First-principles data

HfO2(-111) (monoclinic, clean surface), surface Hf atom (bonded to 6 O, and to O of the adsorbate; 1.3 Å below the adsorbate-free surface's top heavy atom) beside intact adsorbed EtOH, θ = 0.76 nm⁻²; HSE06 ΔSCF on r2SCAN+rVV10 geometries (remark: its lab check passed, but had no case like this; less sure for a transition metal in a compound); Hf 4f7/2 binding energy shift relative to the substrate peak: 0.09 eV